First-principles data

Q: What does harmonic transition-state theory on RPBE//rev-vdW-DF2 give for the dissociation step Al(CH3)3(ad) → Al(CH3)2(ad) + CH3(ad) on Mo(110) precovered with 7.1 × 10¹⁴ CH3/cm² (lateral cell area: 1.12 nm²) (remark: the layer rearranges into a higher form than its reference, and a lower one may exist; getting through the layer probably has a higher barrier; may be too fast, as any rise to the separated fragments isn't counted)?
A: The log₁₀ of the reaction probability per gas-surface collision at 300 °C, without blocking by the layer is -26.7.

Task: estimate the harmonic transition-state theory on r²SCAN+rVV10//rev-vdW-DF2 result for the dissociation of adsorbed SiH4 into adsorbed SiH3 and H on Si-precovered Ru(0001) (11.8 Si atoms per nm²) (lateral cell area: 1.02 nm²) (remark: the same calculation in rev-vdW-DF2 missed its lab check on clean surfaces' barriers; the layer has a lower arrangement that the search missed).
Answer: log10 γ at 300 °C, γ = reaction probability per gas-surface collision -1.2